DFT results

At the PBEsol level, Co1 O6 Pd1 Sr1 [P$\bar{3}$1c] shows a mean density of states in a window of roughly ±0.4 eV centred on E$_{F}$ of 0.616 states/eV per atom, a spin polarisation in the vicinity of the Fermi level of -45.39 %, a largest single-site spin moment (m$_{max}$) of 1.176 μB and an energy relative to the ordered P312 structure of -0.571 meV atom⁻¹.

At the HSE06 level, ordered Mg$_{0.5}$Cd$_{0.5}$Te [Amm2] (uniaxial [010] strain of +2%) shows a calculated min. direct gap of 2.133 eV, a median energy of optical transitions of 5.558 eV, a strain-induced change in total energy of 0.937 meV atom⁻¹ and an applied uniaxial stress (σ > 0 for tension) of 0.465 GPa.

According to TPSS, D022 NbPd$_{3}$ has a mean density of states in a window of roughly ±0.2 eV centred on E$_{F}$ of 0.474 states/eV per atom and a Fermi-surface average of v$_{F}$ of 4.535 10⁵ m/s.

At the rVV10 level, C10H10F2CdN6O2 [P-1] shows a calculated band gap E$_{g}$ of 2.58 eV.

At the r2SCAN+SOC level, Ga2 La1 Sb1 [P4/mmm] shows a mean density of states in a window of roughly ±0.2 eV centred on E$_{F}$ of 0.371 states/eV per atom.

At the r2SCAN0 level, ordered Mg$_{0.5}$Zn$_{0.375}$Cd$_{0.125}$Se [C2] (under uniaxial strain of +4.5% in the [001] direction, other dimensions fixed) shows a calculated band gap E$_{g}$ of 3.56 eV.

At the MS-B86bl level, Co1 Ni6 Pd2 [C2/m] shows a mean density of states in a window of roughly ±0.2 eV centred on E$_{F}$ of 0.934 states/eV per atom, a spin polarisation in the vicinity of the Fermi level of -70.59 % and a largest single-site spin moment (m$_{max}$) of 2.022 μB.

According to PBEsol, Tb1 Te1 [Fm$\bar{3}$m] ((110) in-plane biaxial strain of +2%) has a mean in-plane stress (negative in compression) of 1.765 GPa.

At the rMS-RPBEl level, Al2 Mg1 Si1 Zn1 [I4mm] shows a mean density of states in a window of roughly ±0.2 eV centred on E$_{F}$ of 0.307 states/eV per atom.

At the r2SCAN level, La2 Pt3 Sn4 Zn1 [P$\bar{4}$m2] (biaxially strained by +3% in the (001) plane, cell otherwise fixed) shows a mean density of states in a window of roughly ±0.2 eV centred on E$_{F}$ of 0.419 states/eV per atom and a mean in-plane stress (negative in compression) of 5.559 GPa.

At the PBEsol level, Na1 O4 Re1 [I4$_{1}$/amd] shows a static relative permittivity of 4.8.

According to r2SCAN, ordered SnS$_{0.4}$Te$_{0.6}$ [R$\bar{3}$m] has an E$_{form}$ of -0.30 eV/atom.